SrCaPd2Sn4Si2 in C2, on the lattice of SrCaPd2Ga4Si2 / HSEsol / calculated band gap 0.00 eV
FeV in P4/mmm / r2SCAN (remark: doubtful) / mass per unit volume 6.997 g cm⁻³ / mean nearest-neighbor separation 2.544 Å / cell length a 2.934 Å / unit cell dimension c 2.943 Å / mean Fe-site bond distance (CN = 12) 2.674 Å
AuPt₅ in P4/mmm / PBEsol / volume 15.3 Å3/atom
AlBaGeH in P3m1, +0.5% uniaxial strain along [0001] / PBEsol (remark: doubtful) / low-frequency dielectric constant 20.3